Simulation summary

Formula; Symmetry; System; Functional; Remark; Result
Mo4N3; Imm2; O substituting for N (site 2 of 2), 16.7% O; DFT-LDA; -; DOS within ~0.4 eV of E_F 0.442 states/eV per atom
AgAs2Ga3Se2; P-4m2; Al_{Ga} (next to 2 As and 2 Se), 1/12 substitution; PBEsol0; -; "calculated max. energy gap near E_F 1.579 eV; calculated occupied-unoccupied gap 1.579 eV"
InSn (001); Pmmn; film 13.4 angstroms in thickness; HSE; -; electron work function 4.2 eV
Zr2Ta3Fe; R-3m; -; HSE; -; calculated bandgap energy 0.0 eV
Cd8S4SeTe3; Pm; P_{S} (site 2 of 4), 1/8 substitution; MACE-MPA-0 (machine-learned potential); -; substitution energy E_sub 1.1 eV
MgPbS3Sn; P3m1; -; mTASK; -; "calculated max. energy gap near E_F 1.013 eV; calculated occupied-unoccupied gap 1.013 eV"
Al2HfN6Ti7; P3m1; -; r2SCAN0; doubtful; "calculated max. energy gap near E_F 0.480 eV; calculated occupied-unoccupied gap 0.480 eV"
CsKNa2Te2; P4mm; neutral V_{K}, 24-atom cell, μ_i = μ_i(pure element); HSE; doubtful: it includes the strain energy of another functional's geometry; formation enthalpy 3.0 eV
MoIr7; Fm-3m; neutral Ir vacancy (next to 10 Ir and 2 Mo), 32-atom cell; r²SCAN; -; "mean outward NN displacement Δr around the defect -0.027 Å; maximum host-atom displacement 0.095 Å"
Cu2PSe4; I-42m; (101) surface, 4.8 Å film; SevenNet-l3i5 (machine-learned potential); -; surface energy σ 0.1 J m⁻²
Au3CaY2; P4/mmm; -; TM; doubtful: it includes the strain energy of another functional's geometry; E_f -0.7 eV atom⁻¹
GdBi2O4Cl; P4/mmm; under -3% of biaxial strain in the (001) plane; GGA-PBEsol; -; maximum local spin moment 6.805 μB
Al7N2As5; Cm; -; SCAN+rVV10; -; calculated occupied-unoccupied gap 0.025 eV
NiSc3Zn2 (101); P4/mmm; film 12.3 angstroms in thickness; r²SCAN; -; surface energy σ 1.6 J m⁻²
FeLiO6Ti2; R3; -; r²SCAN; not the ground state; calculated bandgap energy 1.8 eV
AlNbO4; C2/c; -; MS2; -; direction-averaged hole mass m_h (harmonic mean) 1.120 mₑ